| Crystal | Symmetry | Case | Functional | Remark | Result |
|---|---|---|---|---|---|
| LaAg4Al2 | I4/mmm | - | PBEsol | - | volume per atom 18.8 Å^3/atom |
| W2MoGe2Si4 | I4mm | neutral W-on-Ge antisite (next to 4 Mo, 5 Si and 1 W), 36-atom cell | BEEF-vdW | - | DOS near E_F (about ±0.4 eV) 0.271 states/eV per atom |
| CaRh2Ge2 | P4/nmm | neutral Ca vacancy, 30-atom cell, from the pure elements | PET-OMat-S (machine-learned potential) | - | defect formation energy 3.10 eV |
| Ag2Al | C2/m | (100) surface, film 9.9 angstroms in thickness | PBEsol | - | surface formation energy 1.17 J m-2 |
| ZrAuGa2 | P4/mmm | neutral Au-site vacancy (V_Au), 32 atoms/cell | r2SCAN | - | DOS near E_F (about ±0.4 eV) 0.391 states/eV per atom |
| Cu11Al | P-62m | - | PBEsol | - | volume per atom 11.5 Å^3/atom |
| RbSrSb | P4/nmm | - | HSE06 | - | theoretical bandgap 1.76 eV |
| EuBrI | Pnma | substitutional Cl impurity at the Br site (Cl_Br), 1/8 substitution | r2SCAN | - | theoretical widest band gap in the vicinity of the Fermi level 1.228 eV; theoretical occupied-unoccupied gap 1.228 eV |
| Bi4Al3GaO12 | P2 | - | SevenNet-0 (machine-learned potential) | - | arithmetic mean of the Voigt and Reuss shear moduli 38.34 GPa; isotropic Young's modulus in the Voigt–Reuss–Hill (VRH) scheme 99.52 GPa; frequency of the highest optical mode at Γ in the computed cell 763.2 cm⁻¹; energy relative to the composition-weighted average of BiGaO3 and BiAlO3 in their Pcca forms 2.906 meV/atom; Poisson's ratio (Voigt–Reuss–Hill average) 0.298; isotropic aggregate V_P 4.369 km s⁻¹ |
| HfZr3Bi4 | Pmmn | - | r2SCAN+rVV10 | - | DOS near E_F (about ±0.4 eV) 0.549 states/eV per atom |
| Ga5Al3N4P4 | R3m | neutral P-site vacancy (V_P) (next to 1 Al and 3 Ga), 48-atom supercell, referenced to the pure elements | r2SCAN | - | defect formation energy 2.00 eV |
| Zr2Sn3S5Se5 | P3m1 | substitutional Br impurity at the Se site (Br_Se) (site 5 of 5), 1/15 substitution | rVV10 | - | substitution energy -0.62 eV |
| Sc2WBiO8 | Cmmm | (010) surface, film 10.3 angstroms in thickness | PBEsol | - | theoretical bandgap 0.00 eV |
| Co2NiAl4 | R3m | (11-20) surface, film 5.4 angstroms in thickness | HSE06 | - | workfunction 4.16 eV |
| M'-yttrium tantalate | P2/c | substitutional Nb impurity at the Y site (Nb_Y), 1/4 substitution | LDA | doubtful: it includes the strain energy of another functional's geometry | substitution energy 5.78 eV |
| YScInN3 | Pmmn | Sn substituting for In, 1 in 8 | r2SCAN | - | substitution energy 1.29 eV |
| Nb13W3 | Amm2 | neutral Nb-site vacancy (V_Nb) (site 3 of 7), 32-atom simulation cell, Nb-rich chemical potentials | r2SCAN | - | defect formation energy 3.33 eV |
| TiTa2NbC4 | P4mm | (110) surface, 11.0 Å film | BEEF-vdW | - | workfunction 3.84 eV |
| Mg2ZnS2Se | Cmc2_1 | (100) surface, film 6.0 angstroms in thickness | LDA | - | electron affinity (EA) 3.35 eV |
| TiCu5Au4 | C2/m | - | EAM (force field) | - | transverse wave speed c_T in a polycrystalline solid 1.463 km s⁻¹; Debye temperature from elastic constants 201.8 K |
| Sr2Cu2SSeF2 | P4mm | - | SevenNet-l3i5 (machine-learned potential) | - | volume per atom 17.9 Å^3/atom |
| SrCu2SiS4 | I-42m | (100) surface, film 15.3 angstroms in thickness | LDA | - | valence band maximum below the vacuum level 4.87 eV |
| Mg4SnSe2STe2 | Pm | - | r2SCAN | doubtful | electron effective mass 0.28 m0 |
| wurtzite-derived beryllium silicon nitride | - | (010) surface, film 5.7 angstroms in thickness | HSE06 | - | avg. NN distance r_NN 1.622 Å; extent of the slab's atomic coordinates along the surface normal 4.648 Å; shortest interatomic contact 1.590 Å |